Compound & Space group & System & Functional & Remark & Isotropic ¹³⁹La hyperfine coupling a [MHz] & Axial ¹³⁹La hyperfine coupling b (A∥ = a + 2b) [MHz] \\
\hline
monoclinic HfO$_2$ & P2$_1$/c & oxygen vacancy neighboring a lanthanum substitutional on hafnium, charge 0, spin 1/2, on the O site with 3 Hf at a mean 2.08 Å, about C1 symmetry, nucleus: La with 7 O at 2.23 to 3.13 Å, part of the defect, 3.74 Å from the atom with the most spin & r2SCAN on HSE06 geometries & hardly checked against measurements for such a metal; the isotropic part lacks core polarization & 413 & 43.5 \\